Computed values

## thermal ALD of Ru on Ru(0001) using Ru(acac)3 and NH<sub>3</sub>, doses: 10 Pa for 2 s then 100 Pa for 10 s, with 5 s purges, acac: acetylacetonate
a mean-field microkinetic model on rev-vdW-DF2 (worse than guessing on published processes) results
remark: this model missed its lab check; the model has no sink for the precursor's carbon, so any that stays limits growth; self-limited growth
net areal density of Ru atoms added per cycle at 400 °C: 1.0 atoms/nm²